Computed values

r²SCAN gives Zr-doped GaAs (F-43m, 6.9×10²⁰ cm⁻³, 3.12% of Ga sites substituted) (periodic array of neutral dopants, at the undoped r2SCAN lattice, no spin-orbit coupling) (remark: not checked against measurements) a mean energy of the minority-spin Zr d level in the conduction band (above the valence band edge) of 1.94 eV, a bottom of the minority-spin Zr d level in the conduction band (above the valence band edge) of 1.69 eV, a top of the minority-spin Zr d level in the conduction band (above the valence band edge) of 2.33 eV, a filling of the minority-spin Zr d level in the conduction band of 0.0 % and a share on Zr of the minority-spin Zr d level in the conduction band of 43 %.